DFT (r2SCAN) predicts that tetragonal NaH₄F₅ [I4₁/a, tetragonal] has a splitting of the top two valence bands of 0.00 eV.
DFT (r2SCAN) gives BaYPt [P4/nmm] a μ_0M_s of 0.018 T and a spin polarization at the Fermi level of -2 %.
r2SCAN+U gives monoclinic GdMnTeO₆ [C2/c, monoclinic] a net magnetization of 1.22 Bohr magnetons per atom.
DFT (r2SCAN) predicts that monoclinic Ni₈Pt₃Ga [Cm, monoclinic] has a Ni–Ni nearest-neighbor distance of 2.44 Å, a shortest Ni–Ga bond length of 2.50 Å and a shortest Ni–Pt bond length of 2.52 Å.
DFT (r2SCAN) gives tetragonal GdYCu₂O₂Se₂ [P4mm, tetragonal] an energy above the ground-state hull of 7 meV atom⁻¹, a cohesive energy of the solid of 5.50 eV atom⁻¹ and a density of 7.07 g/cc.
DFT (r2SCAN) predicts that orthorhombic Pd₂IrS₂ [Ibam, orthorhombic] has a real part of the dielectric constant at a wavelength of 633 nm of 6.3 and an ε_2 at 633 nm of 19.
r2SCAN+U predicts that Mg14NiAlO16 [Pmmm] has an effective electron mass in the a direction of 0.37 m0, a m_e* along b of 0.38 m0 and a conduction-band effective mass along c of 0.41 m0.
r2SCAN+rVV10 predicts that orthorhombic Y₂TeS₂ [Immm, orthorhombic] has a splitting of the top two valence bands of 0.23 eV.
DFT (r2SCAN) gives monoclinic Ca₃Ce₂PaN₆ [C2/m, monoclinic] an average volume per atom of 15.8 Å³ per atom.
r2SCAN+rVV10 gives tetragonal CuAlSnSe₄ [I4̄, tetragonal] a Pugh ratio (K/G) of 1.78, a longitudinal sound velocity of 3.83 km s⁻¹, a transverse sound velocity of 2.17 km s⁻¹, a mean sound velocity v_m of 2.41 km s⁻¹, a T_Debye of 247 K and a theoretical minimum κ_L of 0.54 W/m-K.
DFT (r2SCAN) predicts that tetragonal BaCa₂Au₂ [I4/mmm, tetragonal] has a L* of 89, an a* of -6, a b* (CIELAB color) of 8 and a chroma (C*_ab) of 9.
DFT (r2SCAN) predicts that YIr2CuB [P4/mmm] has an absorption cross section per unit volume of a small sphere in water from 400 to 700 nm of 11 μm²/μm³ and an absorption cross section per unit volume of a small sphere in water from 700 to 1350 nm of 4.5 μm²/μm³.
DFT (r2SCAN) predicts that orthorhombic ScPd₄ [Imma, orthorhombic] has an orbital-resolved DOS at E_F for Sc 3d (eV⁻¹ per Sc atom) of 0.26 and an orbital-resolved DOS at E_F for Pd 4d (eV⁻¹ per Pd atom) of 0.51.
hybrid DFT (HSE06) gives orthorhombic LaNb₂O₆Cl [Pnma, orthorhombic] a calculated energy gap of 4.15 eV.
r2SCAN+U gives orthorhombic NiGaBO₄ [Cmcm, orthorhombic] an elastic constant C11 of 316 GPa, an elastic constant C12 of 82.3 GPa, an elastic constant C13 of 104 GPa, an elastic constant C22 of 380 GPa, an elastic constant C23 of 159 GPa and an elastic constant C33 of 477 GPa.
r2SCAN+U+rVV10 predicts that CdCl2-type manganese(II) chloride has an antiferromagnetic-to-paramagnetic transition temperature of 7.6 K, a mean-field transition temperature T_MF of 13 K, a T_CW of 9.3 K, a bandwidth of the spin-wave dispersion of 2.3 meV, a speed of the fastest magnons of 0.19 km s⁻¹ and a velocity of the slowest spin waves of 0.10 km s⁻¹. As measured, it has a Néel temperature of 2 K (approximate, susceptibility anomaly, magnetic susceptibility) and a Curie-Weiss temperature of 3 K.
DFT (r2SCAN) gives tetragonal BaIn₂Ga₂ [I4/mmm, tetragonal] a 450 nm reflectance of 66 %, a 550 nm reflectance of 60 %, a 633 nm reflectance of 58 % and a 650 nm reflectance of 58 %.
r2SCAN + spin-orbit coupling predicts that monoclinic C₃H₅BrCuN₃S [P2₁/c, monoclinic] has a hole-band spin splitting of 0.00 meV, a spin-splitting parameter α of the valence band of 0.00 eV Å, a spin splitting of the conduction band of 0.00 meV and a spin-splitting coefficient α for conduction electrons of 0.00 eV Å.
DFT (r2SCAN) gives orthorhombic Sr₂NiSi₃ [Fmmm, orthorhombic] an average Bader volume of Sr of 19.2 Å³, an average Bader volume of Ni of 20.4 Å³ and an average Bader volume of Si of 24.8 Å³.
r2SCAN+rVV10 gives orthorhombic Eu₃TaAs₃O [Pnma, orthorhombic] a 450 nm reflectance of 31 %, a 550 nm reflectance of 30 %, a 633 nm reflectance of 29 % and a 650 nm reflectance of 29 %.
DFT (r2SCAN) predicts that tetragonal Ti₂PtAu [P4/mmm, tetragonal] has a L* of 77, an a* of 2, a b* (CIELAB color) of 3 and a chroma (C*_ab) of 4.
DFT (r2SCAN) gives IrV2S4 [C2/m] an EFG V_zz (V) of 2.72 ×10²¹ V/m², an electric field gradient asymmetry η at the vanadium nucleus of 0.40, a magnitude of e²qQ/h at the V site of 3.42 MHz and a highest ν_NQR(V) of 0.721 MHz.
DFT (r2SCAN) predicts that monoclinic Sr₂AgGaN [P2₁/m, monoclinic] has an absorption cross section per unit volume of a small sphere in water from 400 to 700 nm of 31 μm²/μm³ and an absorption cross section per unit volume of a small sphere in water from 700 to 1350 nm of 9.7 μm²/μm³.
DFT (r2SCAN) gives rhombohedral Ba₂Ag₁₅Ga₂ [R3̄m, rhombohedral] a mean net atomic charge of Ba from Bader analysis of 1.31 e, a mean net atomic charge of Ag from Bader analysis of -0.18 e and a mean net atomic charge of Ga from Bader analysis of 0.02 e.
r2SCAN shifted to the HSE06 gap gives orthorhombic sodium pentafluoroantimonate(III) [P2₁2₁2₁, orthorhombic] a direct absorption onset at α = 1 μm⁻¹ of 6.29 eV, a calculated blueshift of the absorption onset from the bandgap of 0.04 eV, a direct absorption onset at α = 10 μm⁻¹ of 6.47 eV, a coefficient of direct absorption for 589 nm light of 0.00 per μm and a photovoltaic efficiency limit of a 0.5 μm film from direct optical transitions of 0.0 %.
r2SCAN+rVV10 shifted to the HSE06 gap predicts that monoclinic C₁₃H₉BrOS [P2₁, monoclinic] has a zero-frequency electronic refractive index of 1.96, a high-frequency dielectric constant of 3.83, a n(589 nm) of 2.10, a static electronic birefringence of 0.020, an optical birefringence at 589 nm of 0.104 and a ν_d of 7.2.
DFT (r2SCAN) gives orthorhombic MgZnAl [Imma, orthorhombic] an orbital-resolved DOS at E_F for Zn 3d (eV⁻¹ per Zn atom) of 0.013 and an orbital-resolved DOS at E_F for Al 3p (eV⁻¹ per Al atom) of 0.34.
r2SCAN+rVV10 gives monoclinic FrSb₂ [C2/m, monoclinic] a m_e* along b of 0.12 m0, an effective mass of electrons along the ab-plane normal of 0.25 m0 and an effective electron mass in the a direction of 0.97 m0.
DFT (r2SCAN) predicts that orthorhombic SnO(SeO₃) [Ima2, orthorhombic] has an electron DOS effective mass of 0.75 m0, a N_c at 300 K of 1.6e+19 cm⁻³, an energy separation between the two lowest conduction bands of 1.59 eV, a hole effective mass of 2.0 m0, a density-of-states mass m_d* for holes of 5.9 m0 and a N_V (300 K) of 3.6e+20 cm⁻³.
DFT (r2SCAN) gives rhombohedral Sc₃PdZn₈ [R3m, rhombohedral] a width of the photon-energy range with hyperbolic dispersion of 0.00 eV and an absorptive part ε_2 of the interband dielectric function averaged from 800 to 2500 nm of 45.
DFT (r2SCAN) predicts that monoclinic Cr₃PdP₄ [Pm, monoclinic] has a net magnetization of 0.37 Bohr magnetons per atom.
DFT (r2SCAN) gives tetragonal CuSc₅Se₄ [I4/m, tetragonal] a density of states at the Fermi energy of 0.30 per eV per atom.